Computed values

MgCl2 on WSTe
functional: r2SCAN+rVV10 with HSE06 band edges
remark: this method failed a lab check: barrier for holes
VBM of the bottom layer relative to the top layer: 4.68 eV

vertical PtSSe/PdSe₂ heterostructure of monolayers
functional: r2SCAN+rVV10 with HSE06 band edges
remark: this method failed a lab check: barrier for holes
VBM of the bottom layer relative to the top layer: 0.0348 eV

GeS on BiOI
functional: r2SCAN+rVV10 with HSE06 band edges
remark: this method failed a lab check: barrier for holes
VBM of the bottom layer relative to the top layer: -1.31 eV

MgI2 on WS2
functional: r2SCAN+rVV10 with HSE06 band edges
remark: this method failed a lab check: barrier for holes
VBM of the bottom layer relative to the top layer: 0.907 eV

vertical HfSe₃/GeBi₂Te₄ heterostructure of monolayers
functional: r2SCAN+rVV10 with HSE06 band edges
remark: this method failed a lab check: barrier for holes
VBM of the bottom layer relative to the top layer: 0.342 eV

ScOBr on Mo0.25W0.75S2
functional: r2SCAN+rVV10 with HSE06 band edges
remark: this method failed a lab check: barrier for holes
VBM of the bottom layer relative to the top layer: 2.15 eV

WSSe on MoSSe
functional: r2SCAN+rVV10 with HSE06 band edges
remark: this method failed a lab check: barrier for holes
VBM of the bottom layer relative to the top layer: -0.355 eV

vertical GaS/WSe₂ heterostructure of monolayers
functional: r2SCAN+rVV10 with HSE06 band edges
remark: this method failed a lab check: barrier for holes
VBM of the bottom layer relative to the top layer: 1.58 eV

vertical Mg(OH)₂/W₀.₇₅Mo₀.₂₅Se₂ heterostructure of monolayers
functional: r2SCAN+rVV10 with HSE06 band edges
remark: this method failed a lab check: barrier for holes
VBM of the bottom layer relative to the top layer: 0.287 eV

PtS2 on Mo0.5W0.5S2
functional: r2SCAN+rVV10 with HSE06 band edges
remark: this method failed a lab check: barrier for holes
VBM of the bottom layer relative to the top layer: 0.833 eV

vertical CH/PtSeS heterostructure of monolayers
functional: r2SCAN+rVV10 with HSE06 band edges
remark: this method failed a lab check: barrier for holes
VBM of the bottom layer relative to the top layer: -1.28 eV

vertical Mg(OH)₂/W₀.₂₅Mo₀.₇₅Se₂ heterostructure of monolayers
functional: r2SCAN+rVV10 with HSE06 band edges
remark: this method failed a lab check: barrier for holes
VBM of the bottom layer relative to the top layer: 0.108 eV

Mo0.25W0.75Se2 on MoS2
functional: r2SCAN+rVV10 with HSE06 band edges
remark: this method failed a lab check: barrier for holes
VBM of the bottom layer relative to the top layer: -0.875 eV

vertical SrFI/HfS₂ heterostructure of monolayers
functional: r2SCAN+rVV10 with HSE06 band edges
remark: this method failed a lab check: barrier for holes
VBM of the bottom layer relative to the top layer: 0.323 eV

vertical WSTe/MoSeTe heterostructure of monolayers
functional: r2SCAN+rVV10 with HSE06 band edges
remark: this method failed a lab check: barrier for holes
VBM of the bottom layer relative to the top layer: -0.360 eV

vertical HfSe₂/In2Se3-oct heterostructure of monolayers
functional: r2SCAN+rVV10 with HSE06 band edges
remark: this method failed a lab check: barrier for holes
VBM of the bottom layer relative to the top layer: -0.972 eV

MoSi2N4 on Bi2Se3
functional: r2SCAN+rVV10 with HSE06 band edges
remark: this method failed a lab check: barrier for holes
VBM of the bottom layer relative to the top layer: -0.335 eV

vertical PtSTe/BiBrTe heterostructure of monolayers
functional: r2SCAN+rVV10 with HSE06 band edges
remark: this method failed a lab check: barrier for holes
VBM of the bottom layer relative to the top layer: -0.904 eV

CdCl2 on MgAl2Se4
functional: r2SCAN+rVV10 with HSE06 band edges
remark: this method failed a lab check: barrier for holes
VBM of the bottom layer relative to the top layer: 3.60 eV

vertical MoSi₂N₄/PbFI heterostructure of monolayers
functional: r2SCAN+rVV10 with HSE06 band edges
remark: this method failed a lab check: barrier for holes
VBM of the bottom layer relative to the top layer: -0.989 eV

BiOI on GaS
functional: r2SCAN+rVV10 with HSE06 band edges
remark: this method failed a lab check: barrier for holes
VBM of the bottom layer relative to the top layer: -0.0339 eV

WSeS on MoTeS
functional: r2SCAN+rVV10 with HSE06 band edges
remark: this method failed a lab check: barrier for holes
VBM of the bottom layer relative to the top layer: -0.312 eV

vertical WSe₂/BiBrTe heterostructure of monolayers
functional: r2SCAN+rVV10 with HSE06 band edges
remark: this method failed a lab check: barrier for holes
VBM of the bottom layer relative to the top layer: -0.661 eV

SrFI on SnS2
functional: r2SCAN+rVV10 with HSE06 band edges
remark: this method failed a lab check: barrier for holes
VBM of the bottom layer relative to the top layer: -0.175 eV